compound & space group & case & theory & remark & ⁹¹Zr quadrupole coupling constant C$_{Q}$ [MHz] & atomic spin population (Voronoi partitioning) [electrons] \\
\hline
baddeleyite (zirconia) & - & nitrogen at the oxygen position ($\mathrm{N_{O}}$), charge +2, spin 1/2, on the O site with 3 Zr at a mean 2.09 Å, about C1 symmetry, nucleus: Zr with 7 O at 2.03 to 2.29 Å, 3.12 Å from the atom with the most spin & PBEsol on HSE06 geometries & - & -33.5 & 0.014 \\
ordered Hf$_{0.5}$Zr$_{0.5}$O$_{2}$ & #7 & hafnium vacancy ($\mathrm{V_{Hf}}$), polar orthorhombic phase, Hf and Zr in alternate (001) planes, charge -1, spin 1/2, about C1 symmetry, nucleus: Zr with 7 O at 2.07 to 2.42 Å, 3.26 Å from the atom with the most spin & r2SCAN on HSE06 geometries & the state is in doubt & -55.1 & -0.003 \\